Computed values

| compound | symmetry | case | functional | result |
|---|---|---|---|---|
| rhombohedral Ga2TeSe | R3m | I at the Te position, 1 in every 7, with -1% equibiaxial strain parallel to (0001) in the ordered crystal's frame | PBE+D3(BJ) | substitution energy 0.47 eV |
| orthorhombic WMoGeSi3 (010) | Amm2 | 6.8 Å thick layer | r2SCAN+rVV10 | D(E) averaged from about 0.2 eV below to about 0.2 eV above E_F 0.691 states/eV per atom |
| Nb | - | substitutional W atom, 1/32 substitution | DFT (PBE) | a 3.303 Å; average distance from the impurity site to the 8 nearest atoms 2.826 Å; lattice volume change on a per-atom basis -0.439 % |
| monoclinic Li2ZrO3 (010) | - | 4.5 Å thick layer | DFT (PBE) | specific surface energy 2.55 J m-2 |
| L12 MnPt3 (111) | Pm-3m | 9.1 Å thick layer | DFT (PBE) | D(E) averaged from about 0.2 eV below to about 0.2 eV above E_F 0.987 states/eV per atom; spin polarization near the Fermi level -1.25 %; maximum local spin moment 4.016 Bohr magnetons |
| Si3H | - | neutral vacant H site in a sheet, 32-atom supercell | HSE06@PBE | ionisation energy 4.97 eV |
| orthorhombic Ru2CoNi (110) | Pmmm | 8.4 Å thick layer | DFT (PBE) | work function Φ 4.94 eV |
| 3R-CaSi2 | - | - | revPBE | D(E) averaged from about 0.2 eV below to about 0.2 eV above E_F 0.223 states/eV per atom; average Fermi velocity 4.094 10⁵ m/s |